First-principles data

1. MgSe4Zn3 [P-43m, cubic], Re-on-Zn substitution (Re_Zn), alloy with an ordered atomic arrangement: r²SCAN with HSE06 band edges + a polaron self-interaction correction (remark: spin-orbit coupling matters here, and is left out; less sure for a partly filled d or f shell; a charge may not be stable; the host's gap may be too narrow) donor level (1+/0) above E_v 1.90 eV, donor level (1+/0) below E_c 0.74 eV